Simulation summary

When LiCa2ScSe4 in Cmmm is calculated with r²SCAN+rVV10, the net magnetization is 0.00 μB/atom.